With DFT-r2SCAN, we obtain for a (001) slab of BaAl2C2 (I4/mcm, No. 140) a specific surface energy of 0.56 J/m². Calculations on a (310) slab of Fe3Pt (Pm-3n, No. 223) with DFT-r2SCAN yield a specific surface energy of 2.27 J/m². With r2SCAN+rVV10, we obtain for a (170) slab of Mg3In4 (Cmmm, No. 65) a specific surface energy of 0.63 J/m². With DFT-r2SCAN, we obtain for the (100) surface of Sn3O4 (P21/c) a specific surface energy of 0.08 J/m². With DFT-r2SCAN, we obtain for the (01-18) surface of Ta20N19 (R-3m) a specific surface energy of 3.12 J/m². With DFT-r2SCAN, we obtain for the (110) surface of Rb2BaSiO4 (P213) a specific surface energy of 0.53 J/m². With DFT-r2SCAN, we obtain for a (21-31) slab of Sr3RhPt2Sn3 (P-62m, No. 189) a specific surface energy of 0.86 J/m². Calculations on a (021) slab of Cs4CdSb4As10 (C2, No. 5) with r2SCAN+rVV10 (remark: perhaps lowered by a distortion) yield a specific surface energy of 0.21 J/m². With DFT-r2SCAN, we obtain for the (01-12) surface of Sr2CdS3 (P-3m1) a specific surface energy of 0.40 J/m². With DFT-r2SCAN, we obtain for the (31-1) surface of La2YB3O9 (C2/c) a specific surface energy of 0.74 J/m². Calculations on the (102) surface of Mg2SnSiAs4 (I-4) with r2SCAN+rVV10 yield a specific surface energy of 0.83 J/m². Calculations on a (021) slab of Tm3BO6 (Cmc2_1, No. 36) with DFT-r2SCAN yield a specific surface energy of 1.10 J/m². With DFT-r2SCAN, we obtain for a (-111) slab of Cs24Sn7As2Te23 (P1, No. 1) a specific surface energy of 0.17 J/m². With DFT-PBEsol, we obtain for a (0001) slab of Ni2Sn (P6_3/mmc, No. 194) (non-spin-polarized) (remark: perhaps lowered by a distortion) a specific surface energy of 1.27 J/m². With DFT-r2SCAN, we obtain for a (001) slab of Ba2Pt (Pnma, No. 62) (remark: perhaps lowered by a distortion) a specific surface energy of 0.35 J/m². With DFT-r2SCAN, we obtain for the (130) surface of HfTi2O (Cmmm) a specific surface energy of 2.30 J/m². With r2SCAN+rVV10, we obtain for a (111) slab of LaSCl (P2_1/c, No. 14) a specific surface energy of 0.52 J/m². With DFT-r2SCAN, we obtain for a (130) slab of Li5Ag4AuSc6In4O20 (C2/m, No. 12) a specific surface energy of 1.23 J/m². With r2SCAN+rVV10, we obtain for a (101) slab of Y2CdSe4 (Pnma, No. 62) a specific surface energy of 0.70 J/m². Calculations on a (10-1) slab of alpha-Fe6Ga5 with DFT-r2SCAN yield a specific surface energy of 1.65 J/m². Calculations on a (010) slab of ErScNi (Pnma, No. 62) (non-spin-polarized) with DFT-r2SCAN yield a specific surface energy of 1.32 J/m². Calculations on a (011) slab of Ta3MoNi2 (Fmm2, No. 42) (non-spin-polarized) with DFT-r2SCAN yield a specific surface energy of 3.01 J/m². Calculations on the (201) surface of Ti5V4C6 (C2/m) with DFT-r2SCAN yield a specific surface energy of 2.31 J/m². Calculations on the (20-1) surface of As23Se2S24Br23 (P1) with r2SCAN+rVV10 yield a specific surface energy of 0.23 J/m². With DFT-r2SCAN, we obtain for the (101) surface of Ba3SrCa2Mo2O12 (P-4m2) (remark: perhaps lowered by a distortion) a specific surface energy of 1.08 J/m². With DFT-r2SCAN, we obtain for a (201) slab of Li4BaCa2Si2N6 (C2/m, No. 12) a specific surface energy of 0.55 J/m². Calculations on a (111) slab of WCrCo2B2 (Pmn2_1, No. 31) with DFT-r2SCAN yield a specific surface energy of 3.30 J/m². With DFT-r2SCAN, we obtain for a (0001) slab of Li13InNb14O28 (P-3, No. 147) (remark: may be polar) a specific surface energy of 0.58 J/m². Calculations on the (110) surface of MgInAlS4 (P4122) with r2SCAN+rVV10 yield a specific surface energy of 0.71 J/m². With r2SCAN+rVV10, we obtain for a (0001) slab of NiPt2 (P-3m1, No. 164) a specific surface energy of 1.53 J/m². Calculations on a (30-2) slab of TaOBr3 (C2/m, No. 12) with r2SCAN+rVV10 yield a specific surface energy of 0.13 J/m². Calculations on a (10-11) slab of Ba3Sr3Lu2Ir2O12 (R32, No. 155) with DFT-r2SCAN (remark: may be polar) yield a specific surface energy of 1.34 J/m².